DFT results

TlIn4 (I4/m) | r2SCAN+rVV10, from the Fermi surface | mean plasma frequency: 9.07 eV
AlTi4Si2N8 (R3m) | r2SCAN, from the Fermi surface | mean plasma frequency: 3.64 eV
Au5Si3 (Pnc2) | r2SCAN, from the Fermi surface | mean plasma frequency: 3.88 eV